Simulation summary

| compound | symmetry | theory | result |
|---|---|---|---|
| V2ZrN | Cmmm, No. 65 | DFT (LDA) | density of states within about 0.2 eV of the Fermi level 1.097 states/eV per atom; mean Fermi velocity 1.997 10⁵ m/s |
| CaAg2Sn3 | P6/mmm, No. 191 | HSEsol | lowest optical phonon at the zone centre (negative if imaginary) -25.74 cm⁻¹ |